DFT results

Q: What does transition-state theory on ωB97M-V//r2SCAN+rVV10 give for the reaction O-H* + WF6 → O-WF5* + HF (first ligand exchange) on α-cristobalite SiO2(101) with 4.9 single silanols per nm² (1.63 nm² cell) (remark: r2SCAN+rVV10 missed its lab check on barriers)?
A: The log10 of the rate of crossing the barrier in s⁻¹ (from the gas at 1 Torr, per free site, 100 °C) is -6.5, the log10 of the rate of crossing the barrier in s⁻¹ (from the gas at 1 Torr, per free site, 200 °C) is -5.2, the log10 of the rate of crossing the barrier in s⁻¹ (from the gas at 1 Torr, per free site, 300 °C) is -4.3, the log10 of the rate of crossing the barrier in s⁻¹ (from the gas at 1 Torr, per free site, 400 °C) is -3.6, the log10 of the rate constant of crossing the barrier in s⁻¹ (from the adsorbed state, 100 °C) is 0.3 and the log10 of the rate constant of crossing the barrier in s⁻¹ (from the adsorbed state, 200 °C) is 2.4.